Computed values

Ba3Si6N4O9 in P3, +1.5% biaxial strain in the (0001) plane by DFT (PBEsol) -> electron band mass 0.42 m_e
Y2Si2O7 in P21/m, +2% uniaxial strain along [100], other dimensions held by DFT (PBEsol) -> electron band mass 0.47 m_e
ordered MoSe1.5Te0.5 in Imm2, no. 44, -1.5% (010) biaxial strain by r2SCAN+rVV10 (remark: doubtful) -> electron band mass 0.51 m_e
Li2H2OSe in Pm, no. 6 by r2SCAN+rVV10 -> electron band mass 0.39 m_e